Computed values

Ga$_2$SSe (space group R3m) (R3m ordering, 33% unlike pairs) was studied in rev-vdW-DF2, where its energy relative to the P2/m ordering equals 5.892 meV/atom.
Within HSE, CdPbSe$_4$Sn$_2$ (space group P$\bar{1}$) (remark: doubtful: it includes the strain energy of another functional's geometry) is found to have an energy relative to the P2/m ordering of -9.372 meV/atom.